First-principles data

rhombohedral Sb₂S₃ (diantimony trisulfide) [R3̄m]
functional: the study of doping limits (r²SCAN+rVV10, against HSE06's band edges)
E_CBM − E_pin for n-type doping: 0.49 eV

monoclinic La₂₃RuO₄₈ [Pm]
functional: r2SCAN meta-GGA
formation energy per atom: -3.02 eV atom⁻¹

SnGe3(SeO3)8 [R-3], (01-12) surface
functional: r²SCAN+rVV10
surface formation energy: 1.04 J/m²

monoclinic CrGaO₃ [C2/m]
functional: r2SCAN meta-GGA
largest atom-resolved magnetic moment: 2.41 μB
J_s: 0.00 T
energy gain of the FM state over the most stable alternative spin configuration: -4 meV per magnetic atom

hexagonal Re₅WSc₃ (101̄0) surface [P6₃/mcm]
functional: r2SCAN meta-GGA
surface formation energy: 2.89 J/m²

rhombohedral BaSnF₆ (barium hexafluorostannate) [R3̄]
functional: DD-r²SCANH with spin-orbit coupling
calculated bandgap: 11.20 eV

cubic Pt₃Th [Pm3̄m]
functional: r2SCAN meta-GGA
net magnetization: 0.00 Bohr magnetons per atom

orthorhombic Ti₇C₄Bi₃ [Immm]
functional: r²SCAN+rVV10
density ρ: 7.43 g cm⁻³
cohesive energy: 5.91 eV atom⁻¹
density of states at the Fermi level: 0.457 per eV per atom